DFT results

Task: estimate the PBE result for Ag incorporated on the Pb sublattice (Ag<sub>Pb</sub>) (next to 6 Te) in MgPb<sub>2</sub>SeTe<sub>2</sub> [No. 156] (1/8 substitution) (remark: doubtful: it includes the strain energy of another functional's geometry).
Answer: energy of substitution 1.49 eV